pyrochlore Ca<sub>2</sub>Nb<sub>2</sub>O<sub>7</sub> was studied in DFT-r2SCAN, where its largest principal effective mass of holes equals 2.78 m_0, its splitting between the top two valence bands at the VBM equals 0.00 eV, its minimum CB to CB+1 separation ΔE<sub>min</sub> around the CBM equals 0.00 eV, its minimum energy spacing between the highest and second-highest valence bands near the band edge equals 0.00 eV, its splitting between the spin-up and spin-down conduction band minima equals 0.00 eV and its splitting between the spin-up and spin-down valence band maxima equals 0.00 eV.
Within DFT-r2SCAN, Nb<sub>3</sub>As<sub>2</sub>Se<sub>5</sub> (No. 136) is found to have a ΔH<sub>f</sub> of -0.78 eV per atom.